DFT results

- V$_{13}$Rh$_{3}$ (space group Pm-3m), double counting: fixed, bands: r2scan, kelvin: 600: r2SCAN+DMFT at 600 K with a fixed double counting magnetic-ion PDOS normalized to the total DOS at the poorer DMFT gap edge (0 when the gap is absent or determined by a wide band) 0.00 %
- V$_{4}$Zn (space group I4/mmm): r²SCAN magnetic moment per atom 0.0 Bohr magnetons per atom
- rock-salt ScSe (space group Fm-3m): r2SCAN+rVV10 bulk modulus B$_{0}$ 92 GPa
- LiCl (space group P63mc), (21-30) surface: r²SCAN E$_{surf}$ 0.3 J/m^2
- In5P3S3 (space group Cm): HSE calculated minimum vertical gap between the valence and conduction bands 1.81 eV, calculated E$_{g}$ (with SOC) 1.81 eV
- filled skutterudite SrFe$_{4}$Sb$_{12}$: r²SCAN calculated bandgap energy 0.0 eV [measured: band gap = 0 eV (filled skutterudite, a metal, no gap)]
- CsLuCdTe$_{3}$ (space group Cmcm): r²SCAN mass per unit volume 5.92 g/cc, energy relative to the most stable decomposition products -9 meV/atom, cohesive energy 3.40 eV atom⁻¹ [measured: density = 6.106 g/cm³ (orthorhombic, X-ray density)]
- GaTiN$_{2}$ (space group P4/mmm): r²SCAN mass per unit volume 6.27 g/cc, energy relative to the most stable decomposition products 397 meV/atom, cohesive energy 5.18 eV atom⁻¹, DOS at E$_{F}$ 0.33 per eV per atom